the reaction SiF3N(CH3)2* → SiF2N(CH3)2* + F* on Si-terminated Mo5Si3(110) by rev-vdW-DF2 (remark: not checked against measurements) -> ΔrE for separately adsorbed species -0.64 eV
CH3OH* → CH3O* + H* on Rh(111) already carrying 11.9 × 10¹⁴ O adatoms/cm², simulation cell of 1.01 nm² in the surface plane by optB88-vdW//rev-vdW-DF2 (remark: not checked against measurements) -> ΔrE for separately adsorbed species 1.22 eV
reaction Si(CH3)2* → SiCH3* + CH3* on Al/Cu-terminated θ-CuAl2(101) by optB88-vdW//rev-vdW-DF2 (remark: not checked against measurements) -> ΔrE for separately adsorbed species 0.25 eV
the reaction SiI2OH* → SiI2* + OH* on Mo/Si-terminated tetragonal MoSi2(110) by r2SCAN+rVV10//rev-vdW-DF2 (remark: not checked against measurements) -> ΔrE for separately adsorbed species 0.64 eV
the reaction CH2CHCCH* → CHCHCCH* + H* on Al-terminated NiAl(100) by RPBE//rev-vdW-DF2 (remark: not checked against measurements) -> ΔrE for separately adsorbed species 0.08 eV
elementary step cyclo[C(CH2O)CHCHCHCH]* + O* -> cyclo[C(CHO)CHCHCHCH]* + OH* on the Ir(100) surface by rev-vdW-DF2 (remark: not checked against measurements) -> ΔrE for separately adsorbed species -0.07 eV
the reaction H2O* → OH* + H* on Mo(321) precovered with 1.8 acac per nm², 1.67 nm² cell, acac: acetylacetonate by optB88-vdW//rev-vdW-DF2 (remark: not checked against measurements; the layer has a lower arrangement that the search missed) -> ΔrE for separately adsorbed species -1.85 eV
H/Si(100)-(2×1) with H-Si-Si-H dimers, etch step H2O2(g) → H2O (near the surface, with no covalent bond to it) + O (on the site's neighbour Si and a further Si), with the surface's Si-Si and As-Si parted (the first reaction of H2O2 near the Si-Si back bond of (*Si)2(*SiH)SiH; doped with As; As in place of a subsurface Si, two bonds from the site), periodic slab with a lateral area of 1.18 nm² by r2SCAN+rVV10 (remark: not checked against measurements; a state is metallic, and so sensitive to the k-mesh; for very heavy doping, and the dopant's effect is uncertain by about 0.1 eV) -> energy of the product state with respect to the non-interacting reactants -4.09 eV
MgO(111) hydroxylated with 13.1 bridging OH nm⁻², etch step *Mg + *OH + HI(g) → *Mg-I + H2O(g) (HI turning OH into H2O), periodic slab with a lateral area of 0.91 nm² by rev-vdW-DF2//r2SCAN+rVV10 (remark: not checked against measurements) -> ΔE_rxn with reactants and products at infinite separation -0.37 eV
SiClCH3(ads) → SiCH3(ads) + Cl(ads) on CoSi2(110) with mixed Co/Si termination by optB88-vdW//rev-vdW-DF2 (remark: not checked against measurements) -> ΔrE for separately adsorbed species -0.22 eV
the reaction HfCp2* + H* → Hf(Cp)* + CpH* on Si-terminated HfSi(210) (axes b < c < a) by optB88-vdW//rev-vdW-DF2 (remark: this method puts whole depositions too far uphill) -> ΔrE for separately adsorbed species 0.41 eV
loss of one H atom from adsorbed CH3OH to the Ru(0001) surface, leaving CH2OH* and H*, at a C2H5 precoverage of 5.9 per nm², simulation cell of 1.02 nm² in the surface plane by RPBE//rev-vdW-DF2 (remark: not checked against measurements) -> ΔrE for separately adsorbed species 0.85 eV